Ag8OF6 (R-3) | r2SCAN | ε2^inter(0.5 eV): 2.2 | ε2^inter(0.75 eV): 1.8 | ε2^inter(1 eV): 2.1 | ε2^inter(1.25 eV): 2.4 | ε2^inter(1.5 eV): 2.7 | ε2^inter(2 eV): 3.2
CoMnScB2 (I-4m2) | r2SCAN | ε2^inter(0.5 eV): 69 | ε2^inter(0.75 eV): 45 | ε2^inter(1 eV): 30 | ε2^inter(1.25 eV): 28 | ε2^inter(1.5 eV): 26 | ε2^inter(2 eV): 23
Ti3Ir2Zn3 (P-62m) | r2SCAN | ε2^inter(3 eV): 16 | ε2^inter(5 eV): 13
ZnRh5Nb4 (P4/mmm) | r2SCAN | ε2^inter(3 eV): 18 | ε2^inter(5 eV): 14
Ni2Pt3Ag (P4/mmm) | r2SCAN | ε2^inter(0.5 eV): 103 | ε2^inter(0.75 eV): 63 | ε2^inter(1 eV): 45 | ε2^inter(1.25 eV): 35 | ε2^inter(1.5 eV): 27 | ε2^inter(2 eV): 20
Al5Pt6Mg (C2/m) | r2SCAN | ε2^inter(3 eV): 9.0 | ε2^inter(5 eV): 6.3
Pd3PtCu3 (R-3) | r2SCAN | ε2^inter(0.5 eV): 105 | ε2^inter(0.75 eV): 73 | ε2^inter(1 eV): 49 | ε2^inter(1.25 eV): 38 | ε2^inter(1.5 eV): 29 | ε2^inter(2 eV): 18
PtRu3La2Ge4 (P-4m2) | r2SCAN | ε2^inter(3 eV): 12 | ε2^inter(5 eV): 10
Ta4NiGe (P4/mcc) | r2SCAN | ε2^inter(3 eV): 19 | ε2^inter(5 eV): 11
AuY2Te (Cmcm) | r²SCAN+rVV10 | ε2^inter(0.5 eV): 56 | ε2^inter(0.75 eV): 28 | ε2^inter(1 eV): 21 | ε2^inter(1.25 eV): 15 | ε2^inter(1.5 eV): 13 | ε2^inter(2 eV): 9.1
InCuPt2 (P4/mmm) | r2SCAN | ε2^inter(3 eV): 12 | ε2^inter(5 eV): 6.1
W5V4Nb2 (P-1) | r2SCAN | ε2^inter(3 eV): 19 | ε2^inter(5 eV): 19
Au4PtMg5 (P4/mmm) | r2SCAN | ε2^inter(3 eV): 3.8 | ε2^inter(5 eV): 2.6
GaCuHfSc (F-43m) | r2SCAN | ε2^inter(3 eV): 11 | ε2^inter(5 eV): 11
Sc5AsSe4 (Immm) | r2SCAN | ε2^inter(0.5 eV): 5.5 | ε2^inter(0.75 eV): 2.5 | ε2^inter(1 eV): 2.1 | ε2^inter(1.25 eV): 2.0 | ε2^inter(1.5 eV): 2.2 | ε2^inter(2 eV): 2.1
ZnAuPt2Sc4 (R-3m) | r2SCAN | ε2^inter(3 eV): 5.7 | ε2^inter(5 eV): 11
Sr2Ag4SbAs3 (P-4m2) | r2SCAN | ε2^inter(3 eV): 10 | ε2^inter(5 eV): 6.4
FeMn4Zr5 (P4/mmm) | r2SCAN | ε2^inter(0.5 eV): 63 | ε2^inter(0.75 eV): 43 | ε2^inter(1 eV): 26 | ε2^inter(1.25 eV): 17 | ε2^inter(1.5 eV): 16 | ε2^inter(2 eV): 12
InCu6Y12 (Im-3) | r2SCAN | ε2^inter(3 eV): 7.9 | ε2^inter(5 eV): 5.7
SrCa2Ag2Sn2 (R-3m) | r2SCAN | ε2^inter(3 eV): 12 | ε2^inter(5 eV): 4.9
ScRu3Ga2 (Cmmm) | r2SCAN | ε2^inter(0.5 eV): 54 | ε2^inter(0.75 eV): 34 | ε2^inter(1 eV): 28 | ε2^inter(1.25 eV): 21 | ε2^inter(1.5 eV): 17 | ε2^inter(2 eV): 13
Ir4HfY2Ge3 (P-4m2) | r2SCAN | ε2^inter(3 eV): 15 | ε2^inter(5 eV): 11
AuZr4As (P4/mcc) | r2SCAN | ε2^inter(3 eV): 11 | ε2^inter(5 eV): 8.1
In2Pd2CaBa (P-3m1) | r2SCAN | ε2^inter(3 eV): 6.3 | ε2^inter(5 eV): 3.6
TiNd3Sb5 (P6_3/mcm) | r²SCAN+rVV10 | ε2^inter(0.5 eV): 25 | ε2^inter(0.75 eV): 29 | ε2^inter(1 eV): 21 | ε2^inter(1.25 eV): 18 | ε2^inter(1.5 eV): 24 | ε2^inter(2 eV): 22
Nb5Zn (P4/mmm) | r2SCAN | ε2^inter(3 eV): 18 | ε2^inter(5 eV): 15
NiIr2Ge (Fmmm) | r2SCAN | ε2^inter(0.5 eV): 77 | ε2^inter(0.75 eV): 67 | ε2^inter(1 eV): 53 | ε2^inter(1.25 eV): 52 | ε2^inter(1.5 eV): 44 | ε2^inter(2 eV): 26
GaMoTi (I4/mmm) | r2SCAN | ε2^inter(3 eV): 17 | ε2^inter(5 eV): 9.7
V3C (Pnma) | r2SCAN | ε2^inter(0.5 eV): 80 | ε2^inter(0.75 eV): 49 | ε2^inter(1 eV): 46 | ε2^inter(1.25 eV): 41 | ε2^inter(1.5 eV): 35 | ε2^inter(2 eV): 28
Au2IrY3 (P4/mmm) | r2SCAN | ε2^inter(3 eV): 8.7 | ε2^inter(5 eV): 8.9
PdNi2MgN (P4/mmm) | r2SCAN | ε2^inter(3 eV): 13 | ε2^inter(5 eV): 6.3
GaCrTaC (P-3m1) | r2SCAN | ε2^inter(0.5 eV): 30 | ε2^inter(0.75 eV): 48 | ε2^inter(1 eV): 30 | ε2^inter(1.25 eV): 37 | ε2^inter(1.5 eV): 24 | ε2^inter(2 eV): 20